- AgTeO4 (space group No. 29): DFT-r2SCAN electric field gradient (EFG) Vzz at silver nuclei -8.09 ×10²¹ V/m², Ag-site field-gradient asymmetry parameter 0.78, electric field gradient (EFG) Vzz at tellurium nuclei -17.6 ×10²¹ V/m², Te-site field-gradient asymmetry parameter 0.21
- NiGaAlO4 (space group No. 74): GW (G0W0@r²SCAN) calculated smallest direct band-gap energy Eg,dir 3.80 eV, calculated energy gap including spin-orbit interaction 3.79 eV, quasiparticle residue at the top of the valence band 0.71, QP renormalization factor Z_CBM 0.83
- TiPtSi (space group No. 11): DFT-r2SCAN R(450 nm) 49 %, R(550 nm) 54 %, R(633 nm) 55 %, R(650 nm) 55 %
- ordered Hf0.5Zr0.5In (space group No. 65): DFT-r2SCAN C11 185 GPa, C12 75.8 GPa, C13 54.8 GPa, C22 156 GPa, C23 74.8 GPa, C33 184 GPa
- Cs2CePmSe4 (space group No. 10): r²SCAN+rVV10 CBM effective mass 0.62 mₑ
- Sc4Ru3Ge (space group No. 166): DFT-r2SCAN hyperbolic window width 0.00 eV, mean interband ε″ (800–2500 nm) 41
- CrTiSbO6 (space group No. 102): r²SCAN+U CBM effective mass 3.30 mₑ
- Np (space group Pnma): DFT-r2SCAN R(450 nm) 62 %, R(550 nm) 64 %, R(633 nm) 65 %, R(650 nm) 65 %
- Ba3SrCa2S6 (space group C2/m): r²SCAN+rVV10 n-type DOS effective mass 1.1 mₑ, effective density of states in the conduction band at 300 K 2.8e+19 cm^-3, ΔE to next CB 0.57 eV, effective hole mass 0.98 mₑ, valence band DOS mass 1.1 mₑ, effective density of states in the valence band at 300 K 2.9e+19 cm^-3
- BaMgCuAs2 (space group No. 119): DFT-r2SCAN n(Ba 5p) per atom summed over filled states 6.0, Ba 5p-band center vs. EF (occupied states) -13.48 eV, n(Cu 3d) per atom summed over filled states 9.8, Cu 3d-band center vs. EF (occupied states) -2.56 eV, n(As 4s) per atom summed over filled states 1.8, As 4s-band center vs. EF (occupied states) -10.43 eV
- Ag2CdCl6 (space group No. 14): r²SCAN+rVV10 mean Bader basin volume V_Bader of Ag 16.5 Å3, mean Bader basin volume V_Bader of Cd 16.1 Å3, mean Bader basin volume V_Bader of Cl 27.6 Å3
- BaTiN2 (space group P4/nmm): DFT-r2SCAN in-plane electron effective mass m*ab 0.22 mₑ
- LaAuSn (space group P63/mmc): DFT-r2SCAN nearest-neighbour bond length d(Au–Sn) 2.72 Å, nearest-neighbour bond length d(La–Au) 3.44 Å
- IrIn3F (space group No. 65): r²SCAN+rVV10 imaginary part of the interband dielectric function at 0.5 eV 14, imaginary part of the interband dielectric function at 0.75 eV 2.8, imaginary part of the interband dielectric function at 1 eV 1.0, imaginary part of the interband dielectric function at 1.25 eV 0.49, imaginary part of the interband dielectric function at 1.5 eV 0.29, imaginary part of the interband dielectric function at 2 eV 0.90
- La10Ge3Te3 (space group No. 189): DFT-r2SCAN magnetization M 0.20 μB per atom
- YAg3F7 (space group No. 8): DFT-r2SCAN electric field gradient (EFG) Vzz at yttrium nuclei -2.17 ×10²¹ V/m², Y-site field-gradient asymmetry parameter 0.78